Simulation summary

Within spin-polarized r2SCAN+rVV10 on geometries relaxed without spin, a tetragonal P4mm BaTiO₃(001) slab between two VN(001) contacts held at the same potential (16 cation planes thick, ending in TiO2 below and BaO above, rock-salt VN strained to fit the film, abrupt single-domain model, at the top electrode) (remark: the same calculation in r2SCAN+rVV10 missed its lab check; carriers spilled into the film in r2SCAN+rVV10, so barriers and fields reflect a pinned band edge, not the interface; includes any change in the interface's bonding) is found to have a change in electron Schottky barrier height on polarization reversal (P away from minus toward the electrode) of -0.33 eV.
The complex formed by substitutional Ge and a single vacancy in carbon (#227) (charge 0, spin 1, about D3d symmetry, nucleus: C with 3 C at 1.51 to 1.53 Å and 1 Ge at 2.02 Å, with the most spin, mean of 6 alike) was studied in HSE06, where its isotropic ¹³C hyperfine coupling constant equals 46.1 MHz, its axial component b of the carbon-13 hyperfine tensor (A∥ = a + 2b) equals 14.0 MHz, its Voronoi atomic spin population ρ equals 0.241 electrons, its integrated s spin density inside the atomic PAW sphere equals 0.017 electrons and its Np↑ − Np↓ in the atom's PAW sphere equals 0.154 electrons.
Within HSE06, the complex formed by a substitutional Ca impurity at the Ga site and a substitutional In impurity at the Ga site in beta-gallium oxide (#12) (charge 0, spin 1/2, on the Ga site with 6 O at a mean 2.00 Å and the Ga site with 6 O at a mean 2.00 Å, about C1 symmetry, nucleus: O with 2 Ga at 1.90 to 2.06 Å and 1 Ca at 2.32 Å, with the most spin) is found to have a ¹⁷O A-tensor eigenvalue of smallest magnitude of 69.6 MHz, a ¹⁷O A-tensor eigenvalue of intermediate magnitude of 72.7 MHz, a ¹⁷O HFC principal value Aii (greatest in magnitude) of -307 MHz and a core correction A1c to the ¹⁷O Fermi-contact hyperfine coupling of 107 MHz.
Within optB88-vdW//rev-vdW-DF2, the step 1,3-cyclohexadiene* → cyclo[CH₂CHCHCHCHCH]* + H* on Rh(111) bearing a precoverage of 9.9 F atoms per nm² (1.01 nm² cell, chd: 1,3-cyclohexadiene) (remark: the same calculation in rev-vdW-DF2 missed its lab check on clean surfaces' barriers; the clean surface's value is doubtful) is found to have a ΔΔE_TS (covered − clean, each vs. gas phase) of -0.42 eV.
Within harmonic transition-state theory on optB88-vdW//rev-vdW-DF2, CH₂N* → CH₂* + N* on Al/Cu-terminated θ-CuAl₂(101) (remark: the same calculation in rev-vdW-DF2 missed its lab check on barriers; the surface itself rearranges; a lower minimum than the products' lies just after the saddle) is found to have a log10 of the site-normalized backward rate constant in s⁻¹ at unit coverages, 300 °C of -2.2.
Within r2SCAN+rVV10//rev-vdW-DF2, hydrogen loss from adsorbed CH₃CHCHC (CH₃CHCHC* → CH₂CHCHC* + H*) on the Si/Ti-terminated C54-TiSi₂(131) slab with bulk axes a < b < c (remark: the same calculation in rev-vdW-DF2 missed its lab check) is found to have a reaction barrier measured from the adsorbed reactant of 0.68 eV.
Within HSE06 ΔSCF on r2SCAN+rVV10 geometries, a Cl atom (in AlCl2; bonded to Al; one of 2 alike) of reacted AlCl3 (split into AlCl2 (on O) and CH3Cl (with CH3 from the slab, with no bond to the surface)) on OCH₃-terminated α-cristobalite SiO₂(101) (4.9 OCH₃/nm²) (adsorbate coverage of 0.61 per nm²) (remark: not checked against measurements; other products may be lower) is found to have a Cl 2p3/2 core-level shift (CLS) from the line of Cl bound to Al in gas-phase AlCl₃ of -2.83 eV.
A substitutional Ge impurity at the P site in gallium phosphide (charge 0, spin 1/2, about C1 symmetry, nucleus: P with 4 Ga at 2.35 to 2.37 Å, 3.91 Å from the atom with the most spin) was studied in PBEsol on HSE06 geometries (remark: sensitive to the k-mesh), where its Voronoi atomic spin population ρ equals 0.040 electrons.
Within B3LYP-D4/C-PCM, the aqueous cleavage of the Si-N bond of Si(NHSiH3)(NH2)2-NHSiH3 (a cluster model of silicon nitride) by HO2⁻ (keeping its O-O bond) (3 further explicit waters, etchant at 1 mol/L, associative path) (remark: this method missed its lab check; ωB97M-V's Si-N barriers are far below those from measured etch rates) is found to have a ΔG at 25 °C from the lower to the upper of the two points defining the ωB97M-V barrier of 69.1 kJ/mol.
a Si dangling bond (three C back bonds) near the interface of SiO₂ with the polar faces of 4H-SiC (0.8 Å into the 4H-SiC from interface 1, the Si face, (0001), of 4H-SiC against SiO2, total charge 0, reaction: among the atoms of Si-H + H2S, a step that breaks Si-H and S-H and forms Si-H, Si-S and O-H) was studied in r2SCAN+rVV10 (remark: one path at one site in one model; a more direct path may be much lower; not checked against measurements), where its activation barrier in the forward direction equals 1.40 eV and its reverse barrier equals 0.44 eV.
Mn in solid solution in tantalum nitride (#187) (chemical potentials bounded by the elemental phases or spontaneous vacancy formation, competing compounds not considered) was studied in PBEsol on r2SCAN geometries (remark: the same calculation in r2SCAN missed its lab check), where its equilibrium activation energy for diffusion by the N vacancy mechanism, relative to its most stable site (Ta-rich limit) equals 8.28 eV and its equilibrium Ea for N-vacancy-assisted diffusion from the ground-state site, N-rich equals 16.28 eV.
Within HSE06 ΔSCF on r2SCAN+rVV10 geometries, a surface Hf atom (bonded to 6 O, and to O of the adsorbate; 1.4 Å below the adsorbate-free surface's top heavy atom) beside adsorbed atomic O on clean m-HfO₂(-111) (adsorbate coverage of 0.76 per nm²) (remark: its lab check passed, but had no case like this; its calibration, in a metal, may not carry over; less sure for a transition metal in a compound) is found to have a BE(Hf 4f7/2) relative to E_vac of the surface prior to adsorption (single-line experimental calibration) of 21.87 eV.